Na₂PbMnCl₆ in R3, No. 146, neutral Cl self-interstitial, 30-site supercell
functional: PBEsol
net spin moment of the cell: 14 μB
largest spin moment on one atom: 4.371 μB

wurtzite-derived Mg₂SbN₃, (110) facet, 15.4 Å slab
functional: PBEsol+D3(BJ)
ionization energy: 5.3 eV

ordered Ge₀.₇₅Si₀.₂₅ in P3, No. 143, neutral vacant Si site (site 1 of 3), supercell size: 72 atoms, chemical potential limit: Ge-rich
functional: PBEsol
remark: doubtful
formation energy: 2.2 eV

Mg15Bi in P-6m2
functional: HSE12s
density of states within about 0.4 eV of the Fermi level: 0.381 states/eV per atom

Sc₂Zr₃N₄ in P3̄m1, No. 164, Ti incorporated on the Sc sublattice, 1-in-8 replacement
functional: PBEsol
remark: doubtful
substitution energy: 0.7 eV

Ag₂HfCl₆ in P3̄1m, No. 162
functional: r²SCAN+rVV10
computed smallest direct gap: 3.014 eV

TaSn₂PtSe₈ in P3m1, No. 156, Ga incorporated on the Sn sublattice (site 2 of 2), dopant: Ga, 25%
functional: r²SCAN+rVV10
lattice constant a: 3.687 Å
lattice constant c: 24.07 Å
mean distance from the doped site to its 6 nearest neighbours: 2.594 Å
change in volume per atom: -2.231 %

TaSiTe in P4/nmm, No. 129, atomically thin sheet, 1 ML
functional: rVV10
density of states within about 0.2 eV of the Fermi level: 0.452 states/eV per atom

stannite Cu2ZnGeSe4 in I-42m, Si substituting for Se, 1 in 16
functional: LDA
remark: doubtful: it includes the strain energy of another functional's geometry
substitution energy: 2.0 eV

MgScNO in P4/mmm, No. 123
functional: r²SCAN+rVV10
computed band gap: 1.3 eV

YZrZn in Cmcm, No. 63, Sc incorporated on the Zr sublattice, 1-in-12 replacement
functional: HSE06
substitution energy: -0.2 eV

ZrTiSn in P6̄2m, No. 189, (101̄0) facet, 12.9 Å slab
functional: r²SCAN+SOC
remark: doubtful: it includes the strain energy of another functional's geometry
surface energy: 2.0 J/m²